Calculated properties

PBEsol on r2SCAN geometries gives an extra Re atom in amorphous TaN (relaxed from the largest voids, mean over sites) (remark: not checked against measurements; a learned potential made the glass; the glass settled further at some sites) an E_sol (ref. bulk Re) of 1.03 eV. HISS gives interstitial H next to interstitial N in monoclinic HfO2 (P21/c) (net spin 0 μB at charge +2 and 1 μB at charge +1, in a metastable form at charge +1) (remark: one charge is never the lowest (negative U); such values missed their lab check) a vertical defect-to-conduction-band transition energy, initial charge +1 of 2.05 eV. r2SCAN meta-GGA gives polar orthorhombic (Pca21) ZrO2 with Al on 6.25% of the cation sites and compensating vacancies on 1.56% of the O sites (clamped to the polar phase's (111) plane at +1% biaxial strain, in its own lowest orientation, one quasi-random Zr30Al2O63 cell) (remark: not checked against measurements) an energy referenced to the polar Pca21 film of 0.0 meV per formula unit. r2SCAN+rVV10 predicts that orthorhombic Pca2_1 Hf0.5Zr0.5O2 with Y and Ge on 12.5% and 6.25% of the cation sites and compensating V_O on 3.12% of the O sites (fully relaxed, single Hf13Zr13Y4Ge2O62 SQS) (remark: not checked against measurements) has an average high-frequency dielectric constant ε∞ of 4.67. r2SCAN meta-GGA predicts that the Σ5 (110)/(7-10)[001] asymmetric tilt grain boundary in bcc Nb (remark: not checked against measurements; may depend on the cell's size) has an ideal fracture energy referenced to plain, relaxed crystal surfaces of 3.40 J/m². HSE06 ΔSCF on r2SCAN+rVV10 geometries gives an O atom (bonded to C, and to Zr of the surface; accepting an H bond from O) of intact adsorbed acetylacetone (enol) on (-111)-oriented monoclinic ZrO2 after surface hydroxylation (4.5 × 10¹⁴ OH/cm² in bridging sites) (areal coverage of 0.75 per square nanometer) (remark: not checked against measurements; at best metastable, as a reacted form is lower; a bond of the surface opens) an O 1s core-level shift vs. C-bonded O in gaseous Hacac of -1.27 eV. ωB97M-V//r2SCAN+rVV10 gives BuPO3H2 adsorbed on Si0.5Ge0.5(100)-(2×1), with one H on each dimer atom (molecular adsorption, coverage 0.41 nm⁻²) (remark: not checked against measurements; one random arrangement of the alloy; at best metastable, as a reacted form is lower in r2SCAN+rVV10) an adsorption energy (negative if bound) of -0.81 eV. HSE06 on r2SCAN geometries gives an O atom (bonded to 2 In and 1 Ga at 1.92 to 2.14 Å) in amorphous In-Ga-Zn oxide (In:Ga:Zn = 4:2:3) (defect-free, quenched sample 2) (remark: such values missed their lab check; a learned potential made the glass) a ¹⁷O quadrupole coupling C_Q (eQV_zz/h) of 6.72 MHz. RPBE//rev-vdW-DF2 predicts that AlH2(N(CH3)2)(ads) → AlH(N(CH3)2)(ads) + H(ads) on Al3Sc(111) (Al/Sc-terminated) has an intrinsic activation energy of the surface step, from the adsorbed reactant of 0.28 eV and a transition-state level on the energy profile, with the gas-phase reactant as zero of -0.82 eV. rev-vdW-DF2 on r2SCAN+rVV10 geometries predicts that the reaction Si-O + H2 → Si-H + H-O of one molecule with one Si-O bond in amorphous HfSiO4 (at one 1.62 Å bond picked for a low transition state, with the attacked Si bonded to 4 O, and the leaving O to 1 Si and 2 Hf at angles of 98° and 155° to the bond) (remark: barely checked against measurements; a learned potential made the glass; other bonds change too; probably about 0.2 eV too low, to judge by coupled cluster on molecules; the search is unsure in glasses with a metal; the attacked bond doesn't fully break) has a barrier height ΔE‡ relative to the infinitely separated molecule and glass of 1.44 eV and an ETS − E(lowest state of the molecule beside the bond) of 1.17 eV. r2SCAN on rescaled PBEsol geometries predicts that a freestanding [100]-oriented nanowire, 0.63 nm in diameter, of Pt (#225) (periodic cell containing 8 atoms) (remark: not checked against measurements) has a per-atom excess energy E_exc vs. bulk (0 K) of 1.430 eV atom⁻¹ and an energy relative to bulk, normalised to the nominal surface area (T = 0 K) of 2.35 J/m². PBEsol (partly with r2SCAN force constants) + T-matrix and Boltzmann transport gives a hafnium-on-gallium substitution (Hf(Ga)) in α-Ga2O3 (#167) (q = +1, defect density 1×10²⁰ cm⁻³, without phonon-carrier scattering, orientational average) (remark: the same calculation in r2SCAN missed its lab check on dopants that give free carriers; the defect's scattering is probably a little low) a κ_lat(200 K) of 20.1 W/(m K), a κ_lat(400 K) of 9.62 W/(m K) and a κ_lat(600 K) of 6.53 W/(m K).